Computed values

Task: estimate the r²SCAN result for Na7US6 [R3].
Answer: magnetic moment 0.0 μ_B/atom